crystal & space group & case & functional & remark & result \\
\hline
non-crystalline InGaZnO4 formed by cooling at 3 kelvin per picosecond & - & Ga atom (neighbours O at 1.87, 1.88, 1.89, 1.96 and 1.98 Å; nearest metal Zn at 2.82 Å; 4.97 Å from the defect) at an O vacancy (charge +1; the missing O was bonded to 2 Ga and 2 Zn; nearest metals Ga at 1.8 Å, Zn at 2.0 Å, Zn at 2.3 Å, Ga at 2.4 Å and Ga at 3.6 Å) & HSE06 on r2SCAN geometries & a learned potential made the glass; this form is never the stable one in HSE06 & local s spin magnetization inside the PAW sphere 0.003 electrons; atomic p spin population (PAW sphere) 0.004 electrons; local d spin magnetization in the PAW sphere 0.002 electrons \\
Al/Ni-terminated Cmmm Ni5Al3(001) with a flat, clean surface & - & cut with its top layer 1.86 Å above the next (Al/Ni) layer, termination variant 1, primitive surface cell, with the a axis shorter than b & r2SCAN & - & top-layer relaxation (negative inward) -1.0 % \\
MgAl2Si2 & P-3m1 & geometry optimized at the r²SCAN level & PBEsol & - & Sharvin conductance per unit area through the (0001) plane 0.195 ×10¹⁵ S/m²; Sharvin conductance per unit area through the (10-10) plane 0.210 ×10¹⁵ S/m²; Sharvin conductance per unit area through the (11-20) plane 0.211 ×10¹⁵ S/m²; Sharvin conductance per unit area through the (10-11) plane 0.209 ×10¹⁵ S/m² \\
Lu5Si3C & P63/mcm & r2SCAN structure & HSE06 + Boltzmann transport with a constant mean free path & the same calculation in r2SCAN missed its lab check; so anisotropic that a polycrystal's value can lie far from the mean & effective carrier density derived from the magnitude of the averaged Hall coefficient at 295 K 1.18 ×10²² cm⁻³; ratio of Hall mobility to mean free path (in nm) at 295 K 1.84 cm²/Vs \\
reaction Rh(acac)(CO)* → Rh(CO)* + acac* on Al/Rh-terminated RhAl(110) & - & acac: acetylacetonate & harmonic transition-state theory on RPBE//rev-vdW-DF2 & - & decadic logarithm of the forward rate coefficient in s⁻¹ at 200 °C 8.5; decadic logarithm of the forward rate coefficient in s⁻¹ at 300 °C 9.3; decadic logarithm of the forward rate coefficient in s⁻¹ at 400 °C 9.9; log10 of the reverse reaction rate per site in s⁻¹ at unit coverages and 300 °C 13.1 \\
gaseous Mo(NtBu)H⁺ & - & triplet, cation of: (tert-butylimido)hydridomolybdenum & ωB97X-D3(BJ) & - & Mo Hirshfeld charge 0.90 e; Hirshfeld partial charge of the tert-butylimido (NtBu) ligand 0.18 e; Hirshfeld (stockholder) charge of the terminal H directly attached to the central Mo -0.08 e; Mo Hirshfeld spin population 2.15; spin population on the N-t-Bu fragment from Hirshfeld analysis -0.16; Hirshfeld spin population ρ_spin of the single-atom H substituent on the central Mo 0.01 \\
sphalerite-structure Al0.83Sc0.17N substituted with oxygen on 12.5% of the anion sites and compensating metal vacancies on 4.17% of the cation sites & - & zero pressure, one Al38Sc8N42O6 SQS & r2SCAN & not checked against measurements & ΔE vs. wurtzite (B4) 70.1 meV per formula unit \\
gas-phase dissociation Zr(NH2)3(NMe2)⁻ → Zr(NH2)3⁻ + NMe2 & - & - & ωB97M-V//ωB97X-D3(BJ) & not checked against measurements; more diffuse functions might bind the anion more; the ion is at best metastable & reaction energy for dissociation at 0 K 3.05 eV \\
amorphous gallium-zinc oxide (2:1 Ga:Zn) & - & Ga atom (bonded to 4 O at 1.83 to 1.92 Å), melt-quench model no. 2, without defects & LAK on r2SCAN geometries & such values missed their lab check; a learned potential made the glass & nuclear quadrupole coupling constant C_Q of ⁷¹Ga 34.0 MHz \\
an extra Zn atom in amorphous CaMgSi2O6 & - & charge +1, Fermi level at mid-gap, mean over cells' lowest sites & DD-PBE0 on r2SCAN geometries & not checked against measurements; a learned potential made the glass & solution energy referenced to the isolated Zn atom -0.08 eV \\
dried amorphous SiO2, with strained, exposed Si and 1.4 free OH per nm² & - & C atom (bonded to H and 2 C; one of 5 alike) of intact adsorbed aniline, coverage 0.69 per nm² & r2SCAN on r2SCAN+rVV10 geometries & one small patch, and a learned potential made the glass; the surface is metastable, as it has a lower form & Bader atomic charge q(C) in the electronic ground state 0.13 e; Bader charge on core-ionised C, counting the hole's positive charge -1.21 e; adsorbate Bader electron gain in the core-hole state (overstates charge transfer) 0.09; full span of initial-state C 1s XPS shifts within the set of like atoms (highest − lowest) 0.36 eV \\
AlMe3 adsorbed on GaN(0001), with OH on three in four of the top Ga atoms and H2O on the rest & - & coverage 0.95 per nm², reacted: split into AlCH3 (on O) and C2H6 (unbound), 2 Al-C bonds opened and 1 C-C bond formed & r2SCAN+rVV10 & not checked against measurements; electrons probably enter the slab's conduction band, so it's sensitive to the cell and method; the slab has an unscreened polarization field; counts from the monomer, though the vapour can be largely dimers; the surface is metastable, as it has a lower form; other products may be lower & E_ads for reactive adsorption from the gas phase (negative if exothermic) -1.40 eV \\
a-Si3N4 slab terminated by NH2 (4.3 nm⁻²) and NH (4.3 nm⁻²) & - & reaction N-H* + Ru(cymene)(chd) → N-Ru(cymene)(chd·H)* (Ru(cymene)(chd) = (1,3-cyclohexadiene)(p-cymene)ruthenium), A = 1.16 nm² per cell & ωB97M-V//r2SCAN+rVV10 & r2SCAN+rVV10 missed its lab check on barriers; a lower path may exist; crowded by its periodic images; its edge-sharing tetrahedra may be unusually reactive; one patch of a glass that a learned potential made; the slab has a lower form & ETS − EIS, with the adsorbed state as initial state (IS) 2.10 eV; transition-state level, with the zero of energy at the separated reactants 0.93 eV \\
interstitial F at the coincidence interface of C54 TiSi2(001) with Ru(0001) & - & most stable site, one solute atom per 0.79 nm², matched at 1:3 surface cells, rotated by 29.9°, Ru strained by 2% and 1.4%, with a the shortest axis and c the longest & r2SCAN & an idealized interface, with no sites tried inside the Ru & solute-to-nearest-Si distance for the F solute 1.81 angstrom; solute-to-nearest-Ti distance for the F solute 2.00 angstrom; Bader charge on the F solute atom -0.96 e; Voronoi cell volume of the F solute 10.8 Å^3 \\
SiCl3I(ads) → SiCl3(ads) + I(ads) on CoSi(100) with mixed Co/Si termination & - & - & harmonic transition-state theory on rev-vdW-DF2 & this method missed its lab check on barriers & decadic logarithm of the forward rate coefficient in s⁻¹ at 200 °C 11.2; decadic logarithm of the forward rate coefficient in s⁻¹ at 300 °C 11.5; decadic logarithm of the forward rate coefficient in s⁻¹ at 400 °C 11.6; log10 of the reverse reaction rate per site in s⁻¹ at unit coverages and 300 °C -0.9; log10 of the reactive sticking probability at 300 °C 0.0 \\
single Mo adatom on the Ru(0001) surface alloy with 25 at.% W in the outermost layer & - & - & transition-state theory on PBEsol with r2SCAN+rVV10's prefactor & not checked against measurements; the added element's arrangement is assumed & surface-diffusion hop rate per path, lowest-barrier direction, 25 °C 0.00062 s⁻¹; surface-diffusion hop rate per path, lowest-barrier direction, 100 °C 0.90 s⁻¹; surface-diffusion hop rate per path, lowest-barrier direction, 250 °C 3600 s⁻¹; surface-diffusion hop rate per path, lowest-barrier direction, 400 °C 360000 s⁻¹ \\
SiH2Cl2 + H2O2 → SiHCl2OOH + H2 (gas-phase protonolysis) & - & - & CCSD(T)//ωB97X-D3(BJ) & the same calculation in ωB97M-V missed its lab check on activation energies & activation enthalpy ΔH‡ at 298 K for the singlet pathway from isolated reactants 137.9 kJ/mol \\
H segregant at the Ti-terminated Ir(111)/TiN(111) coincidence interface & - & 1.02 nm² of interface per solute atom, surface cell ratio 16:13, relative rotation 13.9°, residual TiN strain 0.8% / 0.8% & r2SCAN & not checked against measurements; an idealized interface, with no sites tried inside the TiN; the conductor would break within itself first & free surface segregation energy, bulk Ir interstitial site → Ir fracture surface (negative when surface-bound) -1.63 eV \\
tetragonal (P42/nmc) Hf0.5Zr0.5O2 with Ga on 12.5% of the cation sites and compensating vacancies on 3.12% of the O sites & - & stress-free, one quasi-random Hf14Zr14Ga4O62 cell & HSE06 on r2SCAN+rVV10 geometries & the same calculation in r2SCAN+rVV10 missed its lab check; the tetragonal cell is distorted, and is tetragonal only on average & energy referenced to the polar Pca21 structure -26.7 meV per formula unit \\
Si-O bond-breaking step in wet etching of low-k OSG (modeled by the Si(CH3)(OH)2-OH cluster) by HF plus H3O⁺ in water & - & with 3 extra water molecules treated explicitly, 1 mol L⁻¹ preassembled etchant, via an associative pathway & PBE0-D3(BJ)/SMD//B3LYP-D4 & this method missed its lab check; in ωB97M-V/SMD it lies below a neighboring minimum, so is no barrier from that side & Gibbs free energy change ΔG on going from the separated reactants to the second TS (Si–O scission) at 25 °C 26.5 kJ/mol \\
gas-phase dissociative electron attachment e⁻ + GaH2(NHtBu) → GaH2⁻ + NHtBu & - & - & r2SCAN-D4//ωB97X-D3(BJ) & not checked against measurements & thermodynamic threshold (T = 0 K) 2.42 eV \\
RuAl & Pm-3m & Pd substitutional on Al (PdAl) & r2SCAN & - & Bader charge on Pd -0.31 e; atomic magnetic moment of palladium 0.0 μB; trace of the relaxation volume tensor 2.6 Å^3; minimum Pd-Ru distance 2.61 angstrom; minimum Pd-Al distance 2.98 angstrom \\
Ca5Pt2 & C2/c & structure optimized with r2SCAN, axes chosen so that a > c > b & HSE06 & - & ⟨vF⟩ 4.91 ×10⁵ m/s \\
monoclinic HfO2 & P2_1/c & Sn substitutional on Hf (SnHf), μi = μi(pure element) for every species & rev-vdW-DF2 with HSE06 band edges & not checked against measurements & defect formation enthalpy with the Fermi energy at midgap 6.10 eV; most stable charge state with the Fermi level at midgap 0.00 e \\